Calculated properties

DFT-PBE predicts that the (100) facet of SnSiGe2 in C2/m (13.7-Å-thick slab passivated with hydrogen) has an E_surf with the bulk solid and H2 molecules as reference states of 0.269 J m-2.

DFT-PBE gives Ti6BSi2 in P-62m a D(E) averaged from about 0.4 eV below to about 0.4 eV above EF of 0.719 states/eV per atom.

DFT-PBEsol gives the (100) facet of SnSi2Ge3 in I-4m2 (8.1-Å-thick slab passivated with hydrogen) a film thickness t between the outermost non-hydrogen atom centers of 6.216 angstrom and a minimum interatomic distance excluding H atoms of 2.388 angstrom.

DFT-PBE predicts that the (010) facet of indium gallium antimonide In3GaSb4 in Cm (11.5 Å thick film) has an E_vac − E_CBM of 4.04 eV.

DFT-r2SCAN gives the (010) facet of cadmium zinc oxide Cd3ZnO4 in C2/m (6.6 Å thick film) a VBM depth below vacuum of 5.05 eV.

DFT-PBEsol predicts that a neutral tantalum antisite on the zirconium site (TaZr) in zirconium tantalum carbide ZrTa2C3 in P-3m1 (24-atom supercell) has a D(E) averaged from about 0.4 eV below to about 0.4 eV above EF of 0.310 states/eV per atom.

MACE-MPA-0+D3(BJ) (machine-learned potential) predicts that a neutral indium antisite on the aluminum site (InAl) (site 1 of 2) in indium aluminum arsenide In3Al2As5 in R3m (supercell size: 40 atoms, reference: pure elements) has an E_form of 0.34 eV.

DFT-r2SCAN gives Pa in Fm-3m a lattice constant a of 4.651 angstrom.

DFT-PBEsol predicts that carbon at the phosphorus position (CP) (next to 4 Mo and 2 W) in tantalum tungsten molybdenum phosphide TaWMoP3 in Amm2 (x_C = 6.67%) has a D(E) averaged from about 0.4 eV below to about 0.4 eV above EF of 0.406 states/eV per atom.

DFT-PBE predicts that the (001) facet of α-cristobalite SiO2 (7.1 Å thick film) has an average distance from each atom to its closest neighbor of 1.599 angstrom, a vertical distance between the film's topmost and bottommost nuclei of 6.319 angstrom and a min. internuclear distance of 1.533 angstrom.

DFT-PBEsol gives the (11-20) facet of In2Ga3As4Sb in R3m (8.4 Å thick film) a VBM depth below vacuum of 4.87 eV.

HSEsol gives a neutral Bi-on-Se antisite in a sheet of Bi2Te2Se (35-atom cell) an E_vac − E_CBM of 5.34 eV.